tetragonal Ag₂ZnIn₇ (I4/mmm) by r2SCAN, from the optical spectrum -> intraband plasma frequency 5.34 eV